Computed values

r2SCAN+rVV10 predicts that K$_{2}$TlTeS (space group P2$_{1}$/m, no. 11) has an ε″ (interband, 3 eV) of 3.9 and an ε″ (interband, 5 eV) of 6.7.
r2SCAN meta-GGA gives NiPt$_{3}$Zn$_{4}$ (space group I4/mmm, no. 139) a bare intraband plasma frequency ħω_p of 7.00 eV, a lowest bare plasma energy over all polarisations of 6.22 eV, an energy of the lowest plasmon mode of 15.08 eV, a localised surface plasmon Q factor (−ε$_{1}$/ε$_{2}$) for 633 nm light of 0.41, a solar energy absorption of an opaque layer of 35 % and a daylight transmission at 10 nm thickness of 29 %.
r2SCAN meta-GGA gives TiPt5Ga (space group P4/mmm) a bulk modulus B$_{0}$ of 217 GPa.
r2SCAN meta-GGA predicts that Ti$_{2}$AlB$_{6}$ (space group P6/mmm, no. 191) has a 11 component of the elastic stiffness tensor in Voigt notation of 627 GPa, a 12 component of the elastic stiffness tensor in Voigt notation of 99.4 GPa, a 13 component of the elastic stiffness tensor in Voigt notation of 78.3 GPa, a 33 component of the elastic stiffness tensor in Voigt notation of 450 GPa and a 44 component of the elastic stiffness tensor in Voigt notation of 193 GPa.